Compound, Space group, Case, Method, Substitutional energy [eV]
CuH3NCl, "I213, no. 199", "S incorporated on the Cl sublattice, 1 out of 8", r2SCAN+D3(BJ)-ATM, 1.84